Calculations on Na5CaTaP4 in Cc with r²SCAN yield a field gradient Vzz (Ca) of -2.14 ×10²¹ V/m², a field gradient's asymmetry (Ca) of 0.32, a quadrupole coupling size (Ca) of 2.12 MHz, a highest NQR line (Ca) of 0.448 MHz, a field gradient Vzz (Ta) of -4.92 ×10²¹ V/m² and a field gradient's asymmetry (Ta) of 0.68.

Calculations on C₁₄H₁₂Br₂CdN₄S₂ in P1̄ with r2SCAN+rVV10 yield a field gradient Vzz (Cd) of 4.40 ×10²¹ V/m² and a field gradient's asymmetry (Cd) of 0.64.

Calculations on Hg₂AgCs₃F₉ in P3̄m1 with r²SCAN yield a field gradient Vzz (Ag) of 0.19 ×10²¹ V/m² and a field gradient's asymmetry (Ag) of 0.00.

Calculations on Nb2MoCo in P4/mmm with r²SCAN yield a field gradient Vzz (Nb) of 2.59 ×10²¹ V/m², a field gradient's asymmetry (Nb) of 0.16, a quadrupole coupling size (Nb) of 20.1 MHz, a highest NQR line (Nb) of 3.34 MHz, a field gradient Vzz (Mo) of -4.94 ×10²¹ V/m² and a field gradient's asymmetry (Mo) of 0.00.